{"formula": "clean monoclinic HfO2(001) surface", "case": "C atom (bonded to H and 2 C) of intact adsorbed hexafluoroacetylacetone (enol), coverage 0.95 per nm²", "xc": "r2SCAN+rVV10", "remark": "the surface is metastable, as it has a lower form; at best metastable, as a reacted form is lower; a bond of the surface opens", "bonded C–H distance [Å]": 1.08, "shortest C–C bond length [Å]": 1.33, "maximum bond distance r_max(C–C) [Å]": 1.50, "vertical offset Δz from the highest non-H atom of the pre-adsorption surface [Å]": 2.2}
{"formula": "bare TiN(100)", "case": "C atom (in C9H17N2Zr; bonded to H, 2 C and Zr; one of 5 alike) of the adsorbed product of the step ZrCp(NMe2)3 → Zr(C5H5)(NMe2)2* + NMe2*, coverage 0.86 per nm²", "xc": "r2SCAN+rVV10", "remark": "the program warned about the relaxation's electronic state; the product may have lower forms", "bonded C–H distance [Å]": 1.08, "shortest C–C bond length [Å]": 1.42, "maximum bond distance r_max(C–C) [Å]": 1.43, "bonded C–Zr distance [Å]": 2.50, "vertical offset Δz from the highest non-H atom of the pre-adsorption surface [Å]": 3.1}
{"formula": "amorphous Al2O3 bearing 7.2 OH groups per square nanometer", "case": "C atom (bonded to 3 H and C; one of 9 alike) of intact adsorbed Ta(NtBu)(NEt2)3, coverage 0.45 per nm²", "xc": "r2SCAN+rVV10", "remark": "one small patch, and a learned potential made the glass; the surface is metastable, as it has a lower form; at best metastable, as a reacted form is lower", "bonded C–H distance [Å]": 1.09, "internuclear distance of the carbon-carbon bond [Å]": 1.53, "vertical offset Δz from the highest non-H atom of the pre-adsorption surface [Å]": 5.4}
{"formula": "α-cristobalite SiO2(101) surface with 4.9 single silanol groups per nm²", "case": "C atom (in C12H14O3Y; bonded to H, 2 C and Y; one of 6 alike) of the adsorbed product of the step O-Y(MeCp)2* + O3 → O-Y(MeCp)(MeCpO3)* (earlier: Y(MeCp)3 binds at O-H and loses MeCp as MeCpH), coverage 0.61 per nm²", "xc": "r2SCAN+rVV10", "remark": "the product may have lower forms", "bonded C–H distance [Å]": 1.08, "shortest C–C bond length [Å]": 1.41, "maximum bond distance r_max(C–C) [Å]": 1.42, "bonded C–Y distance [Å]": 2.61, "vertical offset Δz from the highest non-H atom of the pre-adsorption surface [Å]": 1.9}